{"formula": "hexagonal NaCm3SiS7", "sg": "P63, No. 173", "xc": "r²SCAN", "Bader volume averaged over Na sites [Å3]": 7.5, "average QTAIM atomic volume of Cm [Å3]": 19.5, "Bader volume averaged over Si sites [Å3]": 5.4, "Bader volume averaged over S sites [Å3]": 26.5}
{"formula": "MgAu2Sn", "sg": "Pm", "xc": "r²SCAN", "Bader volume averaged over Mg sites [Å3]": 6.5, "Bader volume averaged over Au sites [Å3]": 27.0, "Bader volume averaged over Sn sites [Å3]": 20.2}
{"formula": "orthorhombic CdCsH", "sg": "Cmcm, No. 63", "xc": "r²SCAN+rVV10", "Bader volume averaged over Cs sites [Å3]": 39.8, "Bader volume averaged over Cd sites [Å3]": 31.4, "Bader volume averaged over H sites [Å3]": 14.9}
{"formula": "orthorhombic F11Fe2Pa", "sg": "Ibam, No. 72", "xc": "r²SCAN+U", "Bader volume averaged over Fe sites [Å3]": 7.4, "Bader volume averaged over Pa sites [Å3]": 14.3, "Bader volume averaged over F sites [Å3]": 13.5}
{"formula": "orthorhombic Ga2IrSc6", "sg": "Immm, No. 71", "xc": "r²SCAN", "Bader volume averaged over Sc sites [Å3]": 14.9, "Bader volume averaged over Ir sites [Å3]": 39.9, "Bader volume averaged over Ga sites [Å3]": 27.2}
{"formula": "triclinic CaFeLaO6W", "sg": "P1, No. 1", "xc": "r²SCAN+U", "Bader volume averaged over Ca sites [Å3]": 11.7, "Bader volume averaged over La sites [Å3]": 17.5, "Bader volume averaged over Fe sites [Å3]": 9.3, "Bader volume averaged over W sites [Å3]": 9.5, "Bader volume averaged over O sites [Å3]": 12.8}
{"formula": "monoclinic EuKS4Si", "sg": "P21/m, No. 11", "xc": "r²SCAN", "Bader volume averaged over K sites [Å3]": 21.9, "Bader volume averaged over Eu sites [Å3]": 18.3, "Bader volume averaged over Si sites [Å3]": 5.4, "Bader volume averaged over S sites [Å3]": 32.7}
{"formula": "Nb14MoAl", "sg": "P4/mmm", "xc": "r²SCAN", "Bader volume averaged over Nb sites [Å3]": 17.7, "Bader volume averaged over Mo sites [Å3]": 19.1, "Bader volume averaged over Al sites [Å3]": 16.7}
{"formula": "triclinic CuPSe5Ti", "sg": "P-1, No. 2", "xc": "r²SCAN+rVV10", "Bader volume averaged over Cu sites [Å3]": 14.1, "Bader volume averaged over Ti sites [Å3]": 9.7, "Bader volume averaged over P sites [Å3]": 14.9, "Bader volume averaged over Se sites [Å3]": 30.2}
{"formula": "monoclinic C14H10N2Se", "sg": "C2/c, No. 15", "xc": "r²SCAN+rVV10", "Bader volume averaged over C sites [Å3]": 10.7, "Bader volume averaged over H sites [Å3]": 6.3, "Bader volume averaged over N sites [Å3]": 14.7, "Bader volume averaged over Se sites [Å3]": 25.5}
{"formula": "triclinic C19H13Cl2NO2S", "sg": "P-1, No. 2", "xc": "r²SCAN+rVV10", "Bader volume averaged over C sites [Å3]": 9.5, "Bader volume averaged over H sites [Å3]": 6.3, "Bader volume averaged over O sites [Å3]": 19.0, "Bader volume averaged over N sites [Å3]": 11.7, "Bader volume averaged over S sites [Å3]": 27.1, "Bader volume averaged over Cl sites [Å3]": 28.0}
{"formula": "tetragonal IrNSr", "sg": "P42/mmc, No. 131", "xc": "r²SCAN", "Bader volume averaged over Sr sites [Å3]": 17.2, "Bader volume averaged over Ir sites [Å3]": 26.1, "Bader volume averaged over N sites [Å3]": 12.4}
{"formula": "hexagonal Cr5N6", "sg": "P63/mcm, No. 193", "xc": "r²SCAN", "Bader volume averaged over Cr sites [Å3]": 7.3, "Bader volume averaged over N sites [Å3]": 9.9}
{"formula": "TlZnCrF6", "sg": "P312", "xc": "r²SCAN+U", "Bader volume averaged over Tl sites [Å3]": 31.9, "Bader volume averaged over Zn sites [Å3]": 8.8, "Bader volume averaged over Cr sites [Å3]": 7.5, "Bader volume averaged over F sites [Å3]": 15.2}
{"formula": "CsAuCl4", "sg": "C2/c", "xc": "r²SCAN+rVV10", "Bader volume averaged over Cs sites [Å3]": 36.7, "Bader volume averaged over Au sites [Å3]": 20.6, "Bader volume averaged over Cl sites [Å3]": 30.7}
{"formula": "trigonal Br6NaRbTc", "sg": "P-31c, No. 163", "xc": "r²SCAN+rVV10", "Bader volume averaged over Rb sites [Å3]": 29.4, "Bader volume averaged over Na sites [Å3]": 9.5, "Bader volume averaged over Tc sites [Å3]": 13.9, "Bader volume averaged over Br sites [Å3]": 41.0}
{"formula": "monoclinic IrPt3Te8", "sg": "C2/m, No. 12", "xc": "r²SCAN+rVV10", "Bader volume averaged over Pt sites [Å3]": 21.1, "Bader volume averaged over Ir sites [Å3]": 20.3, "Bader volume averaged over Te sites [Å3]": 26.8}
{"formula": "monoclinic Ca4IrZn", "sg": "C2/c, No. 15", "xc": "r²SCAN", "Bader volume averaged over Ca sites [Å3]": 18.9, "Bader volume averaged over Ir sites [Å3]": 41.5, "Bader volume averaged over Zn sites [Å3]": 56.3}
{"formula": "triclinic C13H12Cl2N4OS", "sg": "P-1, No. 2", "xc": "r²SCAN+rVV10", "Bader volume averaged over C sites [Å3]": 8.8, "Bader volume averaged over H sites [Å3]": 6.0, "Bader volume averaged over O sites [Å3]": 16.9, "Bader volume averaged over N sites [Å3]": 13.0, "Bader volume averaged over S sites [Å3]": 26.0, "Bader volume averaged over Cl sites [Å3]": 29.6}
{"formula": "orthorhombic PdZn2Zr", "sg": "Cmcm, No. 63", "xc": "r²SCAN", "Bader volume averaged over Zr sites [Å3]": 15.4, "Bader volume averaged over Pd sites [Å3]": 20.3, "Bader volume averaged over Zn sites [Å3]": 15.0}
{"formula": "Rb2AgTaSe4", "sg": "Fddd", "xc": "r²SCAN+rVV10", "Bader volume averaged over Rb sites [Å3]": 29.2, "Bader volume averaged over Ag sites [Å3]": 23.0, "Bader volume averaged over Ta sites [Å3]": 15.6, "Bader volume averaged over Se sites [Å3]": 39.1}
{"formula": "monoclinic Cl4In", "sg": "C2/m, No. 12", "xc": "r²SCAN+rVV10", "Bader volume averaged over In sites [Å3]": 13.5, "Bader volume averaged over Cl sites [Å3]": 30.5}
{"formula": "orthorhombic F3InMn", "sg": "Ama2, No. 40", "xc": "r²SCAN+U", "Bader volume averaged over Mn sites [Å3]": 12.2, "Bader volume averaged over In sites [Å3]": 30.7, "Bader volume averaged over F sites [Å3]": 16.5}
{"formula": "Y4MnGe8", "sg": "Pmm2", "xc": "r²SCAN", "Bader volume averaged over Y sites [Å3]": 15.8, "Bader volume averaged over Mn sites [Å3]": 14.1, "Bader volume averaged over Ge sites [Å3]": 24.1}